Simulation summary

Formula & Space group & System & Theory & Remark & Result & experimental value \\
\hline
ZnYSn$_2$ & #123 & at the lattice parameters of MgYSn$_2$ & r²SCAN-L & - & density of electronic states g(E) within roughly 0.2 eV on either side of the Fermi level 0.453 states/eV per atom; mean carrier speed at the Fermi energy 7.224 10⁵ m/s & - \\
NiAs-type NbS & #194 & +1.5% equibiaxial strain in (10$\bar{1}$0) & r²SCAN & - & unit-cell edge length c 6.727 Å; ρ 6.555 g/cm³; mean NN distance 2.536 Å; shortest Nb–neighbor distance in the first coordination shell 2.536 Å; longest Nb–neighbour distance in the first coordination sphere 2.542 Å; perpendicular strain ε$_⊥$ along the (10$\bar{1}$0) normal -1.570 % & unstrained NbS (NiAs type, P63/mmc): a = 3.32, c = 6.46 Å (298 K) \\
GaAl4N5 & R3m & - & WC & - & m$_e$* 0.38 m_e & - \\
Au$_2$AgZn & #65 & - & PBEsol & - & cell volume per atom 16.2 Å3/atom & - \\
CdAlBiTe & R3m & - & HSE06 & doubtful: it includes the strain energy of another functional's geometry & formation energy per atom -0.31 eV per atom & - \\
Ta$_2$CrRu & #225 & - & r²SCAN & - & cell volume per atom 15.2 Å3/atom & - \\
SnP & #12 & - & LAK & - & calculated minimum direct energy gap 0.819 eV & - \\
CsKPdO$_2$ & #12 & - & PBEsol & - & ε$_s$ 11.8 & - \\
Hg2CuTi-type Ti$_2$CoAl & - & - & PBEsol & without LO-TO splitting & highest optical phonon frequency at Γ 343 cm-1 & - \\
Li$_2$InAlSe$_2$S$_2$ & #5 & - & r²SCAN & - & average distance d$_{avg}$ from Se to the 4 nearest atoms 2.514 Å; average distance d$_{avg}$ from S to the 4 nearest atoms 2.420 Å & - \\
Nb3Ru6InGa2 & Immm & - & PBEsol & - & cell volume per atom 14.8 Å3/atom & - \\
Sr$_3$AsFBr$_2$ & #123 & - & PBEsol & - & cell volume per atom 31.4 Å3/atom & - \\